compound	system	method	remark	binding energy (positive if bound) relative to interstitial H 5.1 Å into the amorphous SiO2 (Fermi level at the VBM of monolayer MoS2) [eV]
O dangling bond (backed by one Si) with added H near the interface of amorphous SiO2 on monolayer MoS2	in the amorphous SiO₂, 0.8 Å away from interface 2	r2SCAN+rVV10	one site in one model; includes a wider rearrangement of the stack; a lower structure may be missing; the same calculation in HSE06 missed its lab check	2.28